r2SCAN meta-GGA gives sphalerite-type GaN with Zn and Ta occupying 16.7% and 8.33% of the cation sublattice, respectively (zero pressure, one Ga36Zn8Ta4N48 SQS) (remark: not checked against measurements) a lattice constant a of 4.548 Å.